Crystal  Space group  Case  Theory  Remark  Axial ¹⁸⁹Os hyperfine coupling b (A∥ = a + 2b) [MHz]
β-gallium(III) oxide  C2/m  substitutional Os on the Ga site (OsGa), charge +2, spin 3/2, on the Ga site with 6 O at a mean 2.00 Å, about Cs symmetry, nucleus: Os with 6 O at 1.92 to 2.00 Å, part of the defect and with the most spin  PBEsol on HSE06 geometries  transition-metal guests' couplings missed their lab check; the orbital term is left out, and may be large; the isotropic part lacks core polarization  2.37